Calculated properties

compound, space group, method, remark, calculated energy band gap [eV]
Bi2SnSe4, #156, hybrid DFT (HSE06), -, 0.07
Na3Dy2(BO3)3, #5, hybrid DFT (HSE06), 4f levels left out, 5.85
Cs2AlBS4, #5, DD-r2SCANH with spin-orbit coupling, -, 5.64
Sr2AuSi3, #69, DFT (r2SCAN), -, 0.00
SrBeSi, #194, hybrid DFT (HSE06), -, 0.00
(HF)(NOF3), #4, hybrid DFT (HSE06), -, 7.97
BiBTeO5, #1, hybrid DFT (HSE06), -, 3.60
K2S3, #36, hybrid DFT (HSE06), -, 2.36
Cs2H(SH), #99, r2SCAN+rVV10, -, 3.15
Li3In3Mo2O12, #146, DFT (r2SCAN), -, 2.52
GeSbAsO6, P312, hybrid DFT (HSE06), -, 3.15
K3NbWO7, #36, r2SCAN+rVV10, -, 2.24
K2CoH5, #123, DFT (PBE), -, 0.23
CaSnF6, #148, G0W0 with spin-orbit coupling, -, 10.66
BaMg2Sb2, P-3m1, DFT (r2SCAN), -, 1.20
α-P4S4, C2/c, hybrid DFT (HSE06), -, 2.90
Na2LiF3, C2/m, hybrid DFT (HSE06), -, 9.19
Mg3Pt3Ge2Sb, I-4m2, DFT (r2SCAN), -, 0.00
NaLaSnSe4, #40, hybrid DFT (HSE06), -, 2.53
Ti2FeC, #107, DFT (PBE), -, 0.00
LiPt3Sn2, #191, DFT (r2SCAN), -, 0.00
cubic Na3SbSe4, I-43m, hybrid DFT (HSE06), -, 1.99
Na4O(O2), #10, hybrid DFT (HSE06), -, 3.19
Ba4Ti3GeO12, #160, DD-RSH-CAM with spin-orbit coupling, -, 4.88
LaSbN2, #15, r2SCAN+rVV10, -, 0.88
AlAsO4, #109, hybrid DFT (HSE06), -, 3.04
alpha-LiNH2, I-4, hybrid DFT (HSE06), -, 4.96
Ba3SnN, #194, r2SCAN+rVV10, -, 0.00
LiBH4, #198, hybrid DFT (HSE06), -, 7.51
Ti2Nb4HgIn, #47, DFT (r2SCAN), -, 0.00
LaCd2SbO6, #7, DFT (r2SCAN), -, 2.29
SrHg(SCN)4, #23, hybrid DFT (HSE06), -, 3.16